According to optB88-vdW//rev-vdW-DF2, the reaction CH3CH2I* → CH2CH2I* + H* on Rh(111) precovered with 3.0 CH2CHCH2 per nm² (1.01 nm² cell) (remark: not checked against measurements; the layer rearranges into a higher form than its reference, and a lower one may exist; an adsorbed state may be short-lived) has a reaction energy with each species adsorbed separately of 0.45 eV.